First-principles data

We ran DD-PBE0 on HSE06 geometries on a N–Si defect pair ($\mathrm{N_{i}}$–$\mathrm{Si_{Hf}}$) in monoclinic hafnium oxide (charge +2, spin 1/2, about C1 symmetry, nucleus: Hf with 7 O at 1.99 to 2.26 Å, 3.2 Å from the atom with the most spin) (remark: the isotropic part lacks core polarization) and found that its isotropic hyperfine coupling constant of ¹⁷⁷Hf is 5.89 MHz and its ¹⁷⁷Hf anisotropic hyperfine parameter b (A∥ = a + 2b) is 0.91 MHz.